Calculations on Zn3Cd2S4Se (space group P1) with PBEsol yield a conduction-band effective mass of 0.13 m_0.
Calculations on KLiNb2O6 (space group R3) with mBEEF (remark: doubtful) yield a conduction-band effective mass of 1.04 m_0.
With PBEsol, we obtain for Mg2SnGeN4 (space group Pc) a conduction-band effective mass of 0.20 m_0.
With LDA, we obtain for Ca2MgS3 (space group P-3m1) a conduction-band effective mass of 0.48 m_0.
With HSE06, we obtain for Cs3AlGa2Bi3H3 (space group R3) a conduction-band effective mass of 0.04 m_0.
With r2SCAN, we obtain for InGaAl2B2As6 (space group Pm) a conduction-band effective mass of 0.27 m_0.
Calculations on CuAgHgSiS4 (space group I-4) with r2SCAN yield a conduction-band effective mass of 0.17 m_0.
Calculations on a two-dimensional crystal of Ga3TeSeS (space group Cm) (1 layer thick) with rVV10 yield a conduction-band effective mass of 0.17 m_0.
With r2SCAN, we obtain for Na4MgZnCl4Br4 (space group Immm) a conduction-band effective mass of 0.47 m_0.
With PBEsol, we obtain for K3NaNb4O12 (space group Im-3m) a conduction-band effective mass of 0.38 m_0.
With GLLB-SC, we obtain for Sr4Se3Te (space group I4/mmm) (remark: doubtful) a conduction-band effective mass of 0.41 m_0.
Calculations on CsAlTe2 (space group C2/c) with HSE06 yield a conduction-band effective mass of 0.66 m_0.
With TASK, we obtain for BaAg2SiSe2Te2 (space group C2) a conduction-band effective mass of 0.47 m_0.
Calculations on Fr3Y2LuS6 (space group C2/m) with PBEsol (remark: doubtful) yield a conduction-band effective mass of 0.43 m_0.
With r2SCAN+D3(BJ), we obtain for a two-dimensional crystal of TeO3 (space group C2/m) (1 layer thick) a conduction-band effective mass of 0.50 m_0.
With LDA, we obtain for a two-dimensional crystal of Mo4S5Se2Te (space group Pm) (number of layers: 3) a conduction-band effective mass of 0.84 m_0.
With HSE06, we obtain for Sn3Cl8 (space group P2_1/c) a conduction-band effective mass of 2.14 m_0.
Calculations on BaPbF6 (space group R-3) with PBEsol+D3(BJ) yield a conduction-band effective mass of 0.75 m_0.
With HISS, we obtain for AlGeTe3 (space group P-31m) a conduction-band effective mass of 0.40 m_0.
With HSE06, we obtain for ZnHgSe2 (space group Cm) a conduction-band effective mass of 0.07 m_0.
With vdW-DF2, we obtain for Lu2Si2O7 (space group P2_1/c) a conduction-band effective mass of 0.48 m_0.
With r2SCAN+D3(BJ), we obtain for ZrGeSSe3 (space group Cmc2_1) (remark: doubtful) a conduction-band effective mass of 0.52 m_0.
Calculations on CaMgTaN3 (space group P2_1/m) with r2SCAN-L yield a conduction-band effective mass of 0.53 m_0.
With r2SCAN, we obtain for Sn4Hg2Se2STe3 (space group Pm) a conduction-band effective mass of 0.18 m_0.
With r2SCAN, we obtain for ZrHf2SeS5 (space group Cm) (remark: doubtful) a conduction-band effective mass of 0.62 m_0.
Calculations on Zn3Sb2O6 (space group P2_1/c) with LDA yield a conduction-band effective mass of 1.72 m_0.
With r2SCAN+D3(BJ), we obtain for Hf2Zr3S7Se3 (space group Cm) (remark: doubtful) a conduction-band effective mass of 0.63 m_0.
With BLYP, we obtain for Cs2Rb2AgAuP2 (space group C2) a conduction-band effective mass of 0.31 m_0.
With LDA, we obtain for MgCd2Zn2Se5 (space group R3m) a conduction-band effective mass of 0.07 m_0.
With PBEsol+U, we obtain for MnHfF6 (space group R-3) a conduction-band effective mass of 0.54 m_0.
Calculations on Pb2Sn2Se3Te (space group Amm2) with r2SCAN+rVV10 yield a conduction-band effective mass of 0.23 m_0.
Calculations on Zr3Ti2S10 (space group C2/m) with LDA (remark: doubtful: the gap is so narrow that the bands may be inverted) yield a conduction-band effective mass of 0.82 m_0.